{"formula": "Cu₃P₂O₈", "sg": "R3, No. 146", "xc": "r²SCAN", "B/G ratio": 1.90, "v_l [km s⁻¹]": 5.15, "sound velocity v_T (shear mode) [km s⁻¹]": 2.87, "mean acoustic wave velocity [km s⁻¹]": 3.19, "Debye temperature θ_D [K]": 417, "minimum lattice thermal conductivity [W/mK]": 1.2}
{"formula": "Ba2Pd4AuGa3", "sg": "P-4m2", "xc": "r²SCAN", "Ba 5d projected DOS at the Fermi level (states/eV per Ba atom)": 0.43, "Pd 4d projected DOS at the Fermi level (states/eV per Pd atom)": 0.20, "Au 5d projected DOS at the Fermi level (states/eV per Au atom)": 0.083, "Ga 4s projected DOS at the Fermi level (states/eV per Ga atom)": 0.066, "Ga 4p projected DOS at the Fermi level (states/eV per Ga atom)": 0.65}